First-principles data

Q: What does r2SCAN give for AuAg₃Pd₄V₄ (space group C2, #5) (remark: doubtful: it includes the strain energy of another functional's geometry)?
A: The VPdAu–VPdAg mixing energy (C2/c endmembers as reference) is -45.84 meV per atom.